Formula & Symmetry & Method & Onset of strong absorption (10 per μm) [eV] & Reflectance at 589 nm [%] & Refractive index at 589 nm & Extinction coefficient at 589 nm & Refractive index at 193 nm & Extinction coefficient at 193 nm \\
\hline
Ca$_3$TeC$_3$ & P-6m2 & hybrid DFT (HSE06) & 2.726 & 21.16 & 2.704 & 0.000 & 2.301 & 1.401 \\
Zn$_3$TeSe$_2$ & I2$_1$2$_1$2$_1$ & HSE12 & 3.376 & 27.46 & 3.200 & 0.078 & 2.132 & 2.573 \\